With PET-OMAD-S (machine-learned potential), we obtain for CsKF2 (R-3m, No. 166) (at a pressure of 2 GPa) a C44 of 22.34 GPa, a Poisson's ratio (Voigt–Reuss–Hill average) of 0.314, a longitudinal acoustic velocity (polycrystalline average) of 3.722 km/s, an aggregate shear-wave velocity VS of 1.939 km/s and a Debye temperature derived from elastic moduli of 234.4 K.
With SevenNet-l3i5 (machine-learned potential), we obtain for Ba2RuSnO6 (P4/mmm, No. 123) a C44 of 76.36 GPa.
Calculations on TiCoAgAl (P4mm) with MACE-MPA-0 (machine-learned potential) yield a C44 of 68.32 GPa, a Poisson's ratio (Voigt–Reuss–Hill average) of 0.312, a longitudinal acoustic velocity (polycrystalline average) of 5.328 km/s, an aggregate shear-wave velocity VS of 2.787 km/s and a Debye temperature derived from elastic moduli of 379.6 K.
Calculations on MgFeTe2 (P-4m2, No. 115) with MACE-MPA-0 (machine-learned potential) (remark: not the ground state) yield a C44 of 18.52 GPa, a Poisson's ratio (Voigt–Reuss–Hill average) of 0.346, a longitudinal acoustic velocity (polycrystalline average) of 3.696 km/s, an aggregate shear-wave velocity VS of 1.792 km/s and a Debye temperature derived from elastic moduli of 190.2 K.
With SevenNet-0+D3(BJ) (machine-learned potential), we obtain for Y2InGaO6 (P-6m2, No. 187) a C44 of 72.63 GPa.
With DFT (PBEsol), we obtain for CuS (P4_2/mmc, No. 131) a C44 of -5.08 GPa.
Calculations on CdZn4S5 (I-4m2, No. 119) with PET-OMAD-S (machine-learned potential) yield a C44 of 39.93 GPa, a Poisson's ratio (Voigt–Reuss–Hill average) of 0.322, a longitudinal acoustic velocity (polycrystalline average) of 5.035 km/s, an aggregate shear-wave velocity VS of 2.579 km/s and a Debye temperature derived from elastic moduli of 315.6 K.
Calculations on Zn4TeSe3 (P-43m, No. 215) with DFT (PBEsol) yield a C44 of 37.27 GPa, a Poisson's ratio (Voigt–Reuss–Hill average) of 0.304, a longitudinal acoustic velocity (polycrystalline average) of 4.224 km/s, an aggregate shear-wave velocity VS of 2.243 km/s and a Debye temperature derived from elastic moduli of 259.6 K.
Calculations on Cs2SnPbI6 (P4/m, No. 83) with PET-OMat-S (machine-learned potential) yield a C44 of 4.50 GPa.
With PET-OMat-S (machine-learned potential), we obtain for Ru3NiSi8 (R-3m) a C44 of 41.54 GPa, a Poisson's ratio (Voigt–Reuss–Hill average) of 0.414, a longitudinal acoustic velocity (polycrystalline average) of 5.957 km/s, an aggregate shear-wave velocity VS of 2.276 km/s and a Debye temperature derived from elastic moduli of 313.1 K.
With SevenNet-l3i5 (machine-learned potential), we obtain for Ta4VN5 (I4/m, No. 87) a C44 of 53.30 GPa, a Poisson's ratio (Voigt–Reuss–Hill average) of 0.400, a longitudinal acoustic velocity (polycrystalline average) of 5.637 km/s, an aggregate shear-wave velocity VS of 2.301 km/s and a Debye temperature derived from elastic moduli of 353.7 K.
Calculations on CdMnS2 (R-3m, No. 166) with MACE-MPA-0 (machine-learned potential) yield a C44 of 25.17 GPa, a largest normal-mode wavenumber at the simulation cell's Brillouin-zone center of 257.3 cm^-1, a Poisson's ratio (Voigt–Reuss–Hill average) of 0.339, a longitudinal acoustic velocity (polycrystalline average) of 4.667 km/s, an aggregate shear-wave velocity VS of 2.302 km/s and a Debye temperature derived from elastic moduli of 286.3 K.
With MACE-MPA-0 (machine-learned potential), we obtain for Cr3Fe3Ge2 (P-6m2, No. 187) a C44 of 43.84 GPa.
Calculations on Ni6PbSb (P4/mmm) with MACE-MPA-0 (machine-learned potential) yield a C44 of 78.26 GPa.
Calculations on In2GaAs3 (P3m1) (on the lattice of In2GaP3) with DFT (PBEsol) yield a C44 of 24.19 GPa, a Poisson's ratio (Voigt–Reuss–Hill average) of 0.361, a longitudinal acoustic velocity (polycrystalline average) of 4.662 km/s, an aggregate shear-wave velocity VS of 2.174 km/s and a Debye temperature derived from elastic moduli of 254.0 K.
With Stillinger-Weber (force field), we obtain for Cd5SSe2Te2 (R3m, No. 160) a C44 of 24.46 GPa, a Poisson's ratio (Voigt–Reuss–Hill average) of 0.275, a longitudinal acoustic velocity (polycrystalline average) of 3.827 km/s, an aggregate shear-wave velocity VS of 2.133 km/s and a Debye temperature derived from elastic moduli of 229.0 K.
With PET-OMat-S (machine-learned potential), we obtain for Zr2Hf3N5 (I4/mmm, No. 139) a C44 of 101.9 GPa, a Poisson's ratio (Voigt–Reuss–Hill average) of 0.273, a longitudinal acoustic velocity (polycrystalline average) of 6.194 km/s, an aggregate shear-wave velocity VS of 3.460 km/s and a Debye temperature derived from elastic moduli of 503.1 K.
Calculations on In3Ga5P8 (P3m1, No. 156) with PET-MAD-S 1.6 (machine-learned potential) yield a C44 of 33.61 GPa, a Poisson's ratio (Voigt–Reuss–Hill average) of 0.264, a Vickers hardness (empirical model) of 6.194 GPa, a longitudinal acoustic velocity (polycrystalline average) of 5.399 km/s, an aggregate shear-wave velocity VS of 3.059 km/s and a Debye temperature derived from elastic moduli of 359.9 K.
Calculations on B2NP (P-6m2, No. 187) with rev-vdW-DF2 yield a C44 of 9.01 GPa and a Poisson's ratio (Voigt–Reuss–Hill average) of 0.293.
With DFT (PBEsol), we obtain for Li3Ge (Fm-3m, No. 225) a C44 of 44.84 GPa and a Poisson's ratio (Voigt–Reuss–Hill average) of 0.212.
With PET-OMAD-S (machine-learned potential), we obtain for RbSr2AsI2 (P-6m2, No. 187) a C44 of 15.56 GPa.
Calculations on Al5P2As2Sb (I-4m2) with PET-OMAD-S+D3(BJ) (machine-learned potential) yield a C44 of 47.42 GPa, a Poisson's ratio (Voigt–Reuss–Hill average) of 0.295, a Vickers hardness (empirical model) of 5.294 GPa, a longitudinal acoustic velocity (polycrystalline average) of 5.889 km/s, an aggregate shear-wave velocity VS of 3.173 km/s and a Debye temperature derived from elastic moduli of 374.4 K.
With DFT (PBE), we obtain for In2GaAlSb4 (P3m1, No. 156) a C44 of 18.80 GPa.
With PET-OMat-S (machine-learned potential), we obtain for Sr2MnFeO6 (P4/mmm, No. 123) a C44 of 89.84 GPa, a Poisson's ratio (Voigt–Reuss–Hill average) of 0.218, a longitudinal acoustic velocity (polycrystalline average) of 6.658 km/s, an aggregate shear-wave velocity VS of 3.996 km/s and a Debye temperature derived from elastic moduli of 577.9 K.
With SevenNet-l3i5 (machine-learned potential), we obtain for In5GaN6 (R3) a C44 of 49.48 GPa, a Poisson's ratio (Voigt–Reuss–Hill average) of 0.316, a Vickers hardness (empirical model) of 8.354 GPa, a longitudinal acoustic velocity (polycrystalline average) of 5.593 km/s, an aggregate shear-wave velocity VS of 2.899 km/s and a Debye temperature derived from elastic moduli of 389.1 K.
Calculations on Ga2PSb (P-4m2, No. 115) (in the In2PSb lattice) with SevenNet-l3i5 (machine-learned potential) yield a C44 of 24.52 GPa, a Poisson's ratio (Voigt–Reuss–Hill average) of -0.121, a longitudinal acoustic velocity (polycrystalline average) of 3.130 km/s, an aggregate shear-wave velocity VS of 2.329 km/s and a Debye temperature derived from elastic moduli of 236.5 K.
With SevenNet-0 (machine-learned potential), we obtain for TaSi4C5 (R3m, No. 160) a C44 of 79.05 GPa.
With PET-OMAD-S (machine-learned potential), we obtain for CdSnAsBi (R3m, No. 160) a C44 of 5.98 GPa, a Poisson's ratio (Voigt–Reuss–Hill average) of 0.359, a longitudinal acoustic velocity (polycrystalline average) of 2.857 km/s, an aggregate shear-wave velocity VS of 1.341 km/s and a Debye temperature derived from elastic moduli of 141.2 K.
Calculations on MoAs (I4_1md, No. 109) with MACE-MPA-0 (machine-learned potential) yield a C44 of 86.40 GPa.
With PET-OMAD-S (machine-learned potential), we obtain for Ta2ZrN3 (P-62m, No. 189) a C44 of 182.8 GPa.
With DFT-LDA, we obtain for Zn2N (R-3m, No. 166) a C44 of 1.10 GPa.
Calculations on Ga2AlBi3 (P6_3mc, No. 186) with DFT (PBE) (remark: doubtful) yield a C44 of 17.51 GPa, a Poisson's ratio (Voigt–Reuss–Hill average) of 0.258, a longitudinal acoustic velocity (polycrystalline average) of 3.151 km/s, an aggregate shear-wave velocity VS of 1.800 km/s and a Debye temperature derived from elastic moduli of 184.8 K.